DFT results

crystal, case, functional, remark, result
wurtzite AlN with Mg on 6.25% of the cation sites and Mo on 2.08% of the cation sites, "stress-free, one quasi-random Al44Mg3MoN48 cell, single domain", DFT-HSE06, not checked against measurements, "stress-form piezoelectric constant (e33) 1.64 C m⁻²; stress-form piezoelectric constant (e31) -0.61 C m⁻²; stress-form piezoelectric constant (e15) -0.30 C m⁻²; e31,f -1.15 C m⁻²"
polar orthorhombic (Pca21) ZrO2 with Be on 9.38% of the cation sites and compensating vacancies on 4.69% of the O sites, "stress-free, one quasi-random Zr29Be3O61 cell", DFT-r2SCAN, not checked against measurements; a more distorted form of the stress-free polar phase is lower, average high-frequency dielectric constant ε∞ 4.76
amorphous In-Ga mixed oxide with a molar In-to-Ga ratio of 2:1, "In atom (bonded to 6 O; 3.98 Å from the defect) at interstitial H (charge -1; as a hydroxyl; nearest metals Ga at 2.4 Å, In at 2.4 Å, Ga at 2.4 Å, In at 2.7 Å and Ga at 2.7 Å)", DFT-r2SCAN, "such values missed their lab check, which had only other elements; a learned potential made the glass; the structure isn't a minimum in HSE06; metals trap two of the electrons, and in HSE06 such forms are almost never as stable as charge +1", ¹¹⁵In nuclear quadrupole coupling constant (C_Q) -86 MHz; quadrupolar asymmetry parameter ηQ 0.54
"methylated amorphous SiO2 (a model of SiOCH), with 2.8 Si-CH3 and 1.4 OH per nm², carrying the product of Ru(chd)(CO)3 → Ru(chd)(CO)2* + CO", "H2 adsorbed, simulation cell cross-section 1.45 nm²", rev-vdW-DF2//r²SCAN+rVV10, not checked against measurements; one patch of a glass that a learned potential made; the slab may have a lower form, "adsorption energy of the intact molecule, negative when bound -0.09 eV"
gaseous Mo(iPr)F5, -, PBE0-D3(BJ), -, "dipole moment of the molecule, μ 3.64 D; E(HOMO) -8.56 eV; computed E_LUMO − E_HOMO 4.16 eV; zero-point correction 278.0 kJ mol⁻¹; S°(298 K) 444 J/(mol K); harmonic vibrational frequency of the most intense IR band 724 cm^-1"
gas-phase ion-pair formation e⁻ + AlMe3(C2H4) → AlMe2(C2H4)⁺ + CH3⁻ + e⁻, -, ωB97M-V//ωB97X-D3(BJ), not checked against measurements, thermodynamic threshold (T = 0 K) 8.86 eV
amorphous Ga-Zn mixed oxide with a molar Ga-to-Zn ratio of 1:2, "Zn atom (bonded to 4 O; 3.55 Å from the defect) at an O vacancy (charge 0; the missing O was bonded to 2 Ga and 1 Zn; nearest metals Ga at 1.5 Å, Ga at 1.6 Å, Zn at 2.0 Å, Zn at 2.7 Å and Zn at 3.6 Å)", HSE06 on r²SCAN geometries, such values missed their lab check; a learned potential made the glass, zinc-67 quadrupolar coupling C_Q -21.8 MHz
low-density a-InGaZnO4 (ρ = 4.75 g/cm³), "O atom (bonded to 3 In; 3.12 Å from the defect) at an O vacancy holding two H (charge +2; as one H on metal and a hydroxyl; the missing O was bonded to 2 In, 1 Ga and 1 Zn; nearest metals Zn at 2.0 Å, Ga at 2.1 Å, In at 2.6 Å, In at 2.7 Å and Ga at 3.3 Å)", LAK on r²SCAN geometries, such values missed their lab check; a learned potential made the glass, oxygen-17 quadrupolar coupling C_Q 4.89 MHz
rutile TiO2 with 2 Y for Ti and 1 O vacancy in 8 formula units, "lowest arrangement found, (001) film at -2% biaxial strain, space group Imm2, the ideal rutile cell's axes a ≤ b, single domain at 0 K and fixed strain", r²SCAN+rVV10 with PBEsol's Born charges and ε∞, this method missed its lab check; undoped rutile TiO2 comes out much too soft, effective dielectric constant perpendicular to the film plane over a ±1 MV/cm field range 55.2; through-thickness polarization induced by a 1 MV/cm field 4.80 μC/cm2; energy stored per unit volume at a through-thickness field of 1 MV/cm 2.39 J/cm³
the reaction Rh(CH3)F5* + H* → RhF5* + CH4* on Rh(111), -, harmonic transition-state theory on r²SCAN+rVV10//rev-vdW-DF2, "the same calculation in rev-vdW-DF2 missed its lab check on barriers; the energy of spin polarization is rev-vdW-DF2's; may be too high, as its change with spin is borrowed; the saddle is only one stage's, and another may be higher; a much lower path may exist; DFT didn't follow the whole path; the slab's lower magnetic state isn't used", "log10(kf/s⁻¹) at 200 °C, per site at unit coverages 0.5; log10(kf/s⁻¹) at 300 °C, per site at unit coverages 2.7; log10(kf/s⁻¹) at 400 °C, per site at unit coverages 4.2"
Co(CH3C(O)CHC(CH2)O)* → Co* + CH3C(O)CHC(CH2)O* on Co(0001), -, harmonic transition-state theory on RPBE//rev-vdW-DF2, -, "log10 of the forward rate constant in s⁻¹ at 200 °C 4.8; log10 of the forward rate constant in s⁻¹ at 300 °C 6.1; log10 of the forward rate constant in s⁻¹ at 400 °C 7.0; log10 of the reverse rate constant in s⁻¹ at 300 °C, per site at unit coverages 9.4"
bare AlN(10-10) surface, "Cl atom (in Cl3Si; bonded to Si, and to Al of the surface) of reacted SiCl4 (split into Cl3Si (on Al and N) and Cl (on Al)), adsorbate coverage of 1.08 per nm²", PBEsol ΔSCF on r²SCAN+rVV10 geometries, "its lab check passed, but had no case like this; other products may be lower", "Cl 2p3/2 core-level binding energy (CLBE, from the surface's pre-adsorption vacuum level, aligned to one measured peak) 205.44 eV"
amorphous Ga-Zn mixed oxide with a molar Ga-to-Zn ratio of 2:1, "O atom (bonded to 2 Ga and 2 Zn; to 2 Ga and 1 Zn without the defect; 3.72 Å from the defect) at interstitial H (charge +1; as a hydroxyl; nearest metals Zn at 2.3 Å, Ga at 2.4 Å, Zn at 2.6 Å, Zn at 2.8 Å and Ga at 3.1 Å)", LAK on r²SCAN geometries, such values missed their lab check; a learned potential made the glass, oxygen-17 quadrupolar coupling C_Q -3.85 MHz
Co(acac)3 adsorbed on Co/Si-terminated CoSi(100) precovered with 15.4 Si per nm², "1.56 nm² cell, acac: acetylacetonate", rev-vdW-DF2, the surface itself rearranges; the layer is metastable, net QTAIM charge on the adsorbate -2.96 e; change in surface work function after adsorption -1.22 eV; highest harmonic vibrational frequency of the adsorbate 3119 cm^-1
isolated Ru adatom on a monolayer of Ni grown pseudomorphically on Ru(0001), -, r²SCAN+rVV10, "this method missed its lab check on metal adatoms; the adatom is metastable, as it's lower once it enters or rearranges the surface; it's partly embedded in the top layer; the program warned about an electronic state; the added element's arrangement is assumed", energy change on adsorbing an isolated atom on the surface (negative if bound) -5.072 eV
antipolar orthorhombic Hf0.5Zr0.5O2 (Pbca) with 6.25% of the cations replaced by Gd and 3.12% of the anions by F, "fully relaxed, single Hf15Zr15Gd2O62F2 SQS", DFT-PBEsol, not checked against measurements, energy above the polar orthorhombic phase (Pca2_1) -11.0 meV per formula unit
HCN* on Si-terminated TiSi(210) (cell axes b < c < a), -, detailed balance with unit sticking on rev-vdW-DF2, this method missed its lab check on binding energies, lg(k_des/s⁻¹) at T = 200 °C -1.8; lg(k_des/s⁻¹) at T = 300 °C 1.5; lg(k_des/s⁻¹) at T = 400 °C 3.8
"AlCl3(ads) on TiN(111) with NH termination, one NH on every next nitrogen lattice site", "molecular adsorption, coverage 1.08 nm⁻²", vdW-DF2, an idealized termination; a bond of the surface opens, minimum Al-N distance between adsorbate Al and surface N 1.90 angstrom
CH3CCH* on Mo(321), -, RPBE//rev-vdW-DF2, the same calculation in rev-vdW-DF2 missed its lab check on binding energies, harmonic free energy of adsorption at 10 Pa and 200 °C -1.53 eV; harmonic free energy of adsorption at 10 Pa and 300 °C -1.26 eV; harmonic free energy of adsorption at 10 Pa and 400 °C -1.00 eV
clean InP(110) surface with an adsorbed Ag_4 cluster, "most stable configuration found, no reaction with the surface", rev-vdW-DF2, the same calculation in r2SCAN+rVV10 missed its lab check; an atom lies within the surface, "cluster binding energy per atom vs. separated adatoms on the surface (positive = bound) 0.49 eV; detachment energy of one atom to an isolated adatom 0.77 eV; formation energy per atom with respect to bulk metal 0.57 eV; per-atom atomisation energy of the adsorbed cluster into gas-phase atoms, leaving the clean slab 2.19 eV; fragmentation energy into adsorbed clusters of 2 and 2 atoms 0.05 eV"
bare W(110), "(diisopropylamino)silane adsorbed on a full inhibitor layer of butanethiol (bound by BuSH → C4H9* + S* + ½ H2; 2.7 per nm²), 1.48 nm² cell, gas at 10 Pa", transition-state theory on r²SCAN+rVV10, "not checked against measurements; the inhibitors move aside, over an unknown barrier; with estimated vibrations", "log10 of the equilibrium site occupancy (fraction of sites) by the intact molecule at 250 °C, neglecting reactions -0.9"
HCO* → CO* + H* on Al/Sc-terminated Al3Sc(111), -, RPBE//rev-vdW-DF2, not checked against measurements, ΔE of reaction with adsorbates at infinite separation -0.08 eV
bare monoclinic ZrO2(-111), "surface O atom (bonded to 2 Zr, and to Hf of the adsorbate; 0.1 Å above the adsorbate-free surface's top heavy atom) beside intact adsorbed Hf(NEtMe)4, coverage 0.75 per nm²", r²SCAN on r²SCAN+rVV10 geometries, -, "Q_Bader of O (ground state) -1.31 e; Q_Bader of O (final state, incl. core-hole charge) -0.81 e"
Ga-substituted wurtzite Al0.75Sc0.25N (16.7% cation-site substitution), "(0001) film, biaxial strain ε = +1%, one quasi-random cation arrangement in an Al28Sc12Ga8N48 cell", DFT-r2SCAN, not checked against measurements, cell parameter a 3.264 angstrom; lattice constant c 5.015 angstrom
HBr on Si-terminated h-MoSi2(10-11), -, detailed balance with unit sticking on rev-vdW-DF2, this method missed its lab check on binding energies, lg(k_des/s⁻¹) at T = 200 °C 11.6; lg(k_des/s⁻¹) at T = 300 °C 12.0; lg(k_des/s⁻¹) at T = 400 °C 12.2
"polar orthorhombic (Pca21) ZrO2 with Ge on 6.25% of the cation sites, with the dopants filling adjacent cation planes in turn, normal to the polar phase's b axis", "stress-free, Zr30Ge2O64 cell", DFT-PBEsol, not checked against measurements, "Hill average of the bulk modulus, KH 197 GPa; shear modulus G (VRH) 88 GPa"
gaseous WHF, name: fluorohydridotungsten, ωB97M-V//ωB97X-D3(BJ), -, W 5d AO contribution to the ionized MO (vertical ionization) 85 %; F 2p AO contribution to the ionized MO (vertical ionization) 10 %; fraction of the orbital vacated by vertical ionization not spanned by the occupied free-atom shells 5 %; RMS radius of the orbital vacated by vertical ionization 1.3 angstrom
parallel-stacked bilayer MoS2 in AbA BcB registry, "2 GPa pressure applied perpendicular to the layers, first letter is the lowest site, anion sites in capitals", DFT (LDA), not checked against measurements, interlayer distance between facing atomic planes 2.709 angstrom; potential step ΔV (upper minus lower vacuum) -115.6 mV; frequency of the shearing vibration between rigid layers 33.3 cm^-1; interlayer breathing mode frequency in the rigid-layer approximation 51.4 cm^-1; EVB(K) − E_(VB−1)(K) 131 meV; average electrostatic potential at the top-layer atoms relative to the bottom-layer atoms -111.3 mV
amorphous In-Zn mixed oxide with a molar In-to-Zn ratio of 1:2, "Zn atom (bonded to 4 O at 1.96 to 1.99 Å) (the lower in coupling of 2 such), defect-free, melt-quenched sample 1", DFT-r2SCAN, "such values missed their lab check; a learned potential made the glass; the sign means little, as η is near 1", zinc-67 quadrupolar coupling C_Q 13.1 MHz; quadrupolar asymmetry parameter ηQ 0.98
cubic diamond (carbon), "B-vacancy complex (BC–VC), charge +1, atom: C with 3 C at 1.53 to 1.56 Å and 1 B at 1.54 Å, 1.5 Å from the defect", HSE06 ΔSCF on r²SCAN geometries, such values missed their lab check, C 1s XPS chemical shift relative to the defect-free host -0.39 eV
amorphous Al2O3 with 7.2×10¹⁴ OH/cm², "inhibitor layer of 1-hexyne (bound by BuCCH + H* → C6H11*), simulation cell cross-section 1.11 nm²", r²SCAN+rVV10, this method missed its lab check on layers' densities and losses; one patch of a glass that a learned potential made; sensitive to the site; the slab has a lower form; this layer may not form, "areal density at saturation (limit: no sites left, or further molecules bound more than 0.6 eV less strongly than the first) 3.6 molecules per nm²"
"Si0.5Ge0.5(100)-(2×1), with one H on each dimer atom", "etch step (*Si)2(*SiH)GeH + HCl(g) → (*Si)(*SiH)GeHCl + *SiH (HCl breaking the Ge-Si back bond), at a site where one Ge atom starts bonded to H at 1.54, Si at 2.40, Si at 2.41, Si at 2.44 Å, 1.22 nm² cell", r²SCAN+rVV10, this method missed its lab check on barriers; a lower path may exist; one random arrangement of the alloy; other bonds change too, "Ea from the adsorbed state 1.83 eV; apparent activation barrier relative to the separated reactants 1.64 eV; activation energy of the reverse reaction, measured from an intermediate 0.49 eV; effective activation energy Ea,eff (largest uphill climb from any state to a later one) 1.83 eV"